First-principles data

compound; symmetry; system; theory; remark; principal ⁷⁹Br hyperfine value (smallest in size) [MHz]; principal ⁷⁹Br hyperfine value (middle in size) [MHz]; principal ⁷⁹Br hyperfine value (largest in size) [MHz]
beta-Ga2O3; C2/m; Br on O's site, charge +2, spin 1/2, on the O site with 3 Ga at a mean 1.91 Å, about C1 symmetry, nucleus: Br with 3 Ga at 2.48 to 2.64 Å and 2 O at 2.51 to 2.81 Å, part of the defect, 2.51 Å from the atom with the most spin; HSE06; "this charge is never the stable one; the isotropic part lacks core polarization"; 106; 110; 841